Calculated properties

Compound & System & Method & Remark & Result \\
\hline
reaction Ru(cymene)(tmm)* → Ru(cyclo[C(C(CH3)2)CHCHC(CH3)CHCH])(tmm)* + H* on Ru(0001) precovered with 3.8 NH per nm² & 1.59 nm² cell, cymene: p-cymene, tmm: trimethylenemethane & harmonic transition-state theory on optB88-vdW//rev-vdW-DF2 & the same calculation in rev-vdW-DF2 missed its lab check on clean surfaces' barriers; may be too fast, as any rise to the separated fragments isn't counted & log₁₀ of the forward rate constant k$_{f}$ (s⁻¹) at 200 °C 9.3; log₁₀ of the forward rate constant k$_{f}$ (s⁻¹) at 300 °C 10.0; log₁₀ of the forward rate constant k$_{f}$ (s⁻¹) at 400 °C 10.5 \\
reaction Cu(CH3C(O)CHC(CH2)O)(acac)* → Cu(acac)* + CH3C(O)CHC(CH2)O* on Al/Cu-terminated θ-CuAl2(101) & acac: acetylacetonate & harmonic transition-state theory on RPBE//rev-vdW-DF2 & the saddle has no imaginary mode on a rigid slab; further bonds break past the saddle & log₁₀ of the forward rate constant k$_{f}$ (s⁻¹) at 200 °C 12.1; log₁₀ of the forward rate constant k$_{f}$ (s⁻¹) at 300 °C 12.2; log₁₀ of the forward rate constant k$_{f}$ (s⁻¹) at 400 °C 12.2; log10 k$_{b}$ (s⁻¹ per site, unit coverages) at 300 °C 5.6 \\
reaction Hf(CH3)Cp2* → HfCp2* + CH3* on Hf/N-terminated HfN(100) & - & harmonic transition-state theory on RPBE//rev-vdW-DF2 & the saddle has no imaginary mode on a rigid slab & log₁₀ of the forward rate constant k$_{f}$ (s⁻¹) at 200 °C 9.2; log₁₀ of the forward rate constant k$_{f}$ (s⁻¹) at 300 °C 9.9; log₁₀ of the forward rate constant k$_{f}$ (s⁻¹) at 400 °C 10.3; log10 k$_{b}$ (s⁻¹ per site, unit coverages) at 300 °C 3.3 \\
splitting of surface-bound Si$_{3}$H$_{8}$ into surface-bound SiH$_{3}$SiH$_{2}$SiH$_{2}$ and H on the Ni/Si-terminated (111) face of NiSi already carrying 6.9 adsorbed chlorine atoms per square nanometer & supercell area of 1.16 nm² & harmonic transition-state theory on optB88-vdW//rev-vdW-DF2 & the same calculation in rev-vdW-DF2 missed its lab check on clean surfaces' barriers; an adsorbed state may be short-lived & log₁₀ of the forward rate constant k$_{f}$ (s⁻¹) at 200 °C 8.9; log₁₀ of the forward rate constant k$_{f}$ (s⁻¹) at 300 °C 9.5; log₁₀ of the forward rate constant k$_{f}$ (s⁻¹) at 400 °C 10.0 \\
the reaction Rh(EtCp)(CO)2* → Rh(cyclo[C(CHCH3)CHCHCHCH])(CO)2* + H* on Rh(111) precovered with 1.3 (EtCp) per nm² & 1.57 nm² cell & harmonic transition-state theory on r²SCAN+rVV10//rev-vdW-DF2 & the same calculation in rev-vdW-DF2 missed its lab check on clean surfaces' barriers; the slab's lower magnetic state isn't used; may be too fast, as any rise to the separated fragments isn't counted & log₁₀ of the forward rate constant k$_{f}$ (s⁻¹) at 200 °C 8.1; log₁₀ of the forward rate constant k$_{f}$ (s⁻¹) at 300 °C 8.9; log₁₀ of the forward rate constant k$_{f}$ (s⁻¹) at 400 °C 9.4; log₁₀ of the reaction probability per gas-surface collision at 300 °C, without blocking by the layer 0.0 \\
the reaction MoF5* + SiH3* → MoF4* + SiH3F* on Mo/Si-terminated tetragonal MoSi2(110) & - & harmonic transition-state theory on rev-vdW-DF2 & this method missed its lab check on barriers; a lower path, on which other bonds change too, may exist & log10 of the site-normalized forward rate constant in s⁻¹ at unit coverages, 200 °C 4.3; log10 of the site-normalized forward rate constant in s⁻¹ at unit coverages, 300 °C 5.7; log10 of the site-normalized forward rate constant in s⁻¹ at unit coverages, 400 °C 6.8; log10 k$_{b}$ (s⁻¹ per site, unit coverages) at 300 °C -3.7 \\
reaction Co(tmeda)(C2H5)Cl* → Co(tmeda)Cl* + C2H5* on Co(0001) & tmeda: tetramethylethylenediamine & harmonic transition-state theory on optB88-vdW//rev-vdW-DF2 & the same calculation in rev-vdW-DF2 missed its lab check on barriers; the path may rise further; the barrier may be far too high, as the path may not begin at the reactant's lowest pose; only an estimate, as no saddle converged & log₁₀ of the forward rate constant k$_{f}$ (s⁻¹) at 200 °C 1.3; log₁₀ of the forward rate constant k$_{f}$ (s⁻¹) at 300 °C 3.0; log₁₀ of the forward rate constant k$_{f}$ (s⁻¹) at 400 °C 4.2 \\
SiCHCH$_{2}$* → CH$_{2}$CH* + Si* step on the (001) face of Al/Cu-terminated η2-CuAl, indexed with b < c < a & - & harmonic transition-state theory on RPBE//rev-vdW-DF2 & - & log₁₀ of the forward rate constant k$_{f}$ (s⁻¹) at 200 °C 7.6; log₁₀ of the forward rate constant k$_{f}$ (s⁻¹) at 300 °C 8.6; log₁₀ of the forward rate constant k$_{f}$ (s⁻¹) at 400 °C 9.3; log10 k$_{b}$ (s⁻¹ per site, unit coverages) at 300 °C 6.7 \\
the reaction Al(CH3CH(CH2)CH3)3Cl* + ZrCp2Cl* → Zr(CH3CH(CH2)CH3)Cp2Cl* + Al(CH3CH(CH2)CH3)2Cl* on Al-terminated D023-ZrAl3(110) & - & harmonic transition-state theory on RPBE//rev-vdW-DF2 & a much lower path may exist; only an estimate, as no saddle converged & log10 of the site-normalized forward rate constant in s⁻¹ at unit coverages, 200 °C -6.4; log10 of the site-normalized forward rate constant in s⁻¹ at unit coverages, 300 °C -3.1; log10 of the site-normalized forward rate constant in s⁻¹ at unit coverages, 400 °C -0.7; log10 k$_{b}$ (s⁻¹ per site, unit coverages) at 300 °C -0.6 \\
the reaction AlH2* + NiCl2* → AlH2Cl* + NiCl* on Al-terminated Ni2Al3(10-11) & - & harmonic transition-state theory on r²SCAN+rVV10//rev-vdW-DF2 & the same calculation in rev-vdW-DF2 missed its lab check on barriers & log10 of the site-normalized forward rate constant in s⁻¹ at unit coverages, 200 °C 3.9; log10 of the site-normalized forward rate constant in s⁻¹ at unit coverages, 300 °C 5.5; log10 of the site-normalized forward rate constant in s⁻¹ at unit coverages, 400 °C 6.6; log10 k$_{b}$ (s⁻¹ per site, unit coverages) at 300 °C 5.6 \\
decomposition of Co(CH$_{2}$CHCH$_{2}$)(CO)$_{3}$* to Co(CH$_{2}$CHCH$_{2}$)(CO)$_{2}$* + CO* on the (100) face of CoSi terminated by both cobalt and silicon and carrying 20.5 Co adatoms per square nanometer & supercell area of 1.56 nm² & harmonic transition-state theory on r²SCAN+rVV10//rev-vdW-DF2 & the same calculation in rev-vdW-DF2 missed its lab check on clean surfaces' barriers; the energy of spin polarization is rev-vdW-DF2's; an adsorbed state may be short-lived; it may split as it lands; the barrier may be far too high, as the top wasn't joined to the reactant; no saddle, as the path falls straight to the products; the slab's lower magnetic state isn't used; may be too fast, as any rise to the separated fragments isn't counted & log₁₀ of the forward rate constant k$_{f}$ (s⁻¹) at 200 °C 9.0; log₁₀ of the forward rate constant k$_{f}$ (s⁻¹) at 300 °C 9.8; log₁₀ of the forward rate constant k$_{f}$ (s⁻¹) at 400 °C 10.3 \\
surface reaction AlCl(ads) + H(ads) → Al(ads) + HCl(ads) on Al/Ru-terminated RuAl(110) & - & harmonic transition-state theory on rev-vdW-DF2 & this method missed its lab check on barriers; the path's real top is probably higher; only an estimate, as no saddle converged & log10 of the site-normalized forward rate constant in s⁻¹ at unit coverages, 200 °C -10.7; log10 of the site-normalized forward rate constant in s⁻¹ at unit coverages, 300 °C -6.2; log10 of the site-normalized forward rate constant in s⁻¹ at unit coverages, 400 °C -3.1; log10 k$_{b}$ (s⁻¹ per site, unit coverages) at 300 °C 10.7 \\
reaction Pt(CH3)2(cod)* + O* → Pt(CH3)2* + cyclo[CH(O)CH2CH2CHCHCH2CH2CH]* on Pt(111) & cod: 1,5-cyclooctadiene & harmonic transition-state theory on optB88-vdW//rev-vdW-DF2 & the same calculation in rev-vdW-DF2 missed its lab check on barriers; only an estimate, as no saddle converged & log10 of the site-normalized forward rate constant in s⁻¹ at unit coverages, 200 °C 0.1; log10 of the site-normalized forward rate constant in s⁻¹ at unit coverages, 300 °C 2.8; log10 of the site-normalized forward rate constant in s⁻¹ at unit coverages, 400 °C 4.7; log10 k$_{b}$ (s⁻¹ per site, unit coverages) at 300 °C -0.7 \\
the reaction CCC* → C2* + C* on Ni(111) & - & harmonic transition-state theory on RPBE//rev-vdW-DF2 & the surface itself rearranges & log₁₀ of the forward rate constant k$_{f}$ (s⁻¹) at 200 °C -3.7; log₁₀ of the forward rate constant k$_{f}$ (s⁻¹) at 300 °C -0.8; log₁₀ of the forward rate constant k$_{f}$ (s⁻¹) at 400 °C 1.2 \\
the reaction H2* → 2 H* on Ir(211) precovered with 9.1 H per nm² & 1.09 nm² cell & harmonic transition-state theory on r²SCAN+rVV10//rev-vdW-DF2 & the same calculation in rev-vdW-DF2 missed its lab check on clean surfaces' barriers; a stray imaginary mode, so a lower structure may lie near; the saddle is mainly another motion than the bond's breaking & log₁₀ of the forward rate constant k$_{f}$ (s⁻¹) at 200 °C 10.5; log₁₀ of the forward rate constant k$_{f}$ (s⁻¹) at 300 °C 10.6; log₁₀ of the forward rate constant k$_{f}$ (s⁻¹) at 400 °C 10.6; log10 k$_{b}$ (s⁻¹ per site, unit coverages) at 300 °C 4.7; log₁₀ of the reaction probability per gas-surface collision at 300 °C, without blocking by the layer -0.5 \\
reaction Co(tmeda)Cl2* → Co(tmeda)Cl* + Cl* on Si-terminated CoSi2(111) precovered with 6.1 Co per nm² & 1.49 nm² cell, tmeda: tetramethylethylenediamine & harmonic transition-state theory on RPBE//rev-vdW-DF2 & an adsorbed state may be short-lived; the saddle has no imaginary mode on a rigid slab; may be too fast, as any rise to the separated fragments isn't counted & log₁₀ of the forward rate constant k$_{f}$ (s⁻¹) at 200 °C 12.4; log₁₀ of the forward rate constant k$_{f}$ (s⁻¹) at 300 °C 12.4; log₁₀ of the forward rate constant k$_{f}$ (s⁻¹) at 400 °C 12.4 \\
step NH$_{3}$* + Cl* → NH$_{2}$* + HCl* on Mo(321) with a preadsorbed Cl coverage of 7.2 nm⁻² & supercell area of 1.11 nm² & harmonic transition-state theory on rev-vdW-DF2 & this method missed its lab check on clean surfaces' barriers; the barrier may be too high, as the path starts above the reactants' lowest state; the layer rearranges into a higher form than its reference, and a lower one may exist & log10 of the site-normalized forward rate constant in s⁻¹ at unit coverages, 200 °C -6.9; log10 of the site-normalized forward rate constant in s⁻¹ at unit coverages, 300 °C -3.5; log10 of the site-normalized forward rate constant in s⁻¹ at unit coverages, 400 °C -1.1; log10 k$_{b}$ (s⁻¹ per site, unit coverages) at 300 °C 5.8 \\
the reaction Al(CH3CH(CH2)CH3)2F* → Al(CH3CH(CH2)CH3)2* + F* on Al-terminated NiAl(100) & - & harmonic transition-state theory on rev-vdW-DF2 & this method missed its lab check on barriers & log₁₀ of the forward rate constant k$_{f}$ (s⁻¹) at 200 °C 7.7; log₁₀ of the forward rate constant k$_{f}$ (s⁻¹) at 300 °C 8.6; log₁₀ of the forward rate constant k$_{f}$ (s⁻¹) at 400 °C 9.2; log10 k$_{b}$ (s⁻¹ per site, unit coverages) at 300 °C 8.6; log₁₀ of the surface reaction probability per collision from the gas phase at 300 °C 0.0 \\
TaF$_{5}$* → TaF$_{4}$* + F* step on TaSi$_{2}$(10-12) with Si termination and 15.7 F per nm² preadsorbed & supercell area of 1.53 nm² & harmonic transition-state theory on RPBE//rev-vdW-DF2 & the surface itself rearranges; the layer rearranges into a lower form than its reference; an adsorbed state may be short-lived; it may split as it lands; the layer has a lower arrangement that the search missed; counts from the reactant's rearranged layer; the search may have missed a lower arrangement of the layer; may include a further rebuilding of the surface; may be too fast, as any rise to the separated fragments isn't counted; the reactant is unbound in this method, so this means little & log₁₀ of the forward rate constant k$_{f}$ (s⁻¹) at 200 °C 6.3; log₁₀ of the forward rate constant k$_{f}$ (s⁻¹) at 300 °C 7.3; log₁₀ of the forward rate constant k$_{f}$ (s⁻¹) at 400 °C 8.1 \\
SiI$_{2}$N(CH$_{3}$)$_{2}$(ads) → N(CH$_{3}$)$_{2}$(ads) + SiI$_{2}$(ads) on mixed-terminated (Si/Ti) Ti$_{5}$Si$_{3}$(0001) & - & harmonic transition-state theory on rev-vdW-DF2 & this method missed its lab check on barriers; the program warned about an electronic state & log₁₀ of the forward rate constant k$_{f}$ (s⁻¹) at 200 °C 1.0; log₁₀ of the forward rate constant k$_{f}$ (s⁻¹) at 300 °C 3.2; log₁₀ of the forward rate constant k$_{f}$ (s⁻¹) at 400 °C 4.8; log10 k$_{b}$ (s⁻¹ per site, unit coverages) at 300 °C 0.5 \\
dissociation of SiBr$_{3}$I* into SiBr$_{2}$I* and Br* on the Si-terminated HfSi(210) surface (lattice parameters b < c < a) & - & harmonic transition-state theory on r²SCAN+rVV10//rev-vdW-DF2 & the same calculation in rev-vdW-DF2 missed its lab check on barriers; an adsorbate has partly split; a pose with a barely broken bond is lower; a lower path, on which other bonds change too, may exist; the barrier may be too low, as DFT didn't follow the whole path; it probably has a faster way to split & log₁₀ of the forward rate constant k$_{f}$ (s⁻¹) at 200 °C 9.9; log₁₀ of the forward rate constant k$_{f}$ (s⁻¹) at 300 °C 10.2; log₁₀ of the forward rate constant k$_{f}$ (s⁻¹) at 400 °C 10.4 \\
Si$_{2}$Cl$_{6}$* → SiCl$_{2}$SiCl$_{3}$* + Cl* step on Mo$_{3}$Si(110) with Si termination and 7.4 Cl per nm² preadsorbed & supercell area of 1.35 nm² & harmonic transition-state theory on rev-vdW-DF2 & this method missed its lab check on clean surfaces' barriers; the barrier may be too high, as the path starts above the reactants' lowest state; the layer rearranges into a higher form than its reference, and a lower one may exist; may be too fast, as any rise to the separated fragments isn't counted & log₁₀ of the forward rate constant k$_{f}$ (s⁻¹) at 200 °C -11.2; log₁₀ of the forward rate constant k$_{f}$ (s⁻¹) at 300 °C -7.2; log₁₀ of the forward rate constant k$_{f}$ (s⁻¹) at 400 °C -4.4; log₁₀ of the reaction probability per gas-surface collision at 300 °C, without blocking by the layer -20.6 \\
reaction TiCp2(NH)* + H* → TiCp(NH)* + CpH* on N/Ti-terminated TiN(100) & - & harmonic transition-state theory on RPBE//rev-vdW-DF2 & only an estimate, as no saddle converged & log10 of the site-normalized forward rate constant in s⁻¹ at unit coverages, 200 °C 10.5; log10 of the site-normalized forward rate constant in s⁻¹ at unit coverages, 300 °C 11.1; log10 of the site-normalized forward rate constant in s⁻¹ at unit coverages, 400 °C 11.5; log10 k$_{b}$ (s⁻¹ per site, unit coverages) at 300 °C 10.8 \\
the reaction Ti(CH3CH(CH3)O)3* → Ti(CH3CH(CH3)O)2* + CH3CH(CH3)O* on Si/Ti-terminated C54-TiSi2(131) (axes a < b < c) & - & harmonic transition-state theory on r²SCAN+rVV10//rev-vdW-DF2 & the same calculation in rev-vdW-DF2 missed its lab check on barriers; the barrier may be too low, as DFT didn't follow the whole path & log₁₀ of the forward rate constant k$_{f}$ (s⁻¹) at 200 °C -2.8; log₁₀ of the forward rate constant k$_{f}$ (s⁻¹) at 300 °C -0.1; log₁₀ of the forward rate constant k$_{f}$ (s⁻¹) at 400 °C 1.8; log10 k$_{b}$ (s⁻¹ per site, unit coverages) at 300 °C 2.0 \\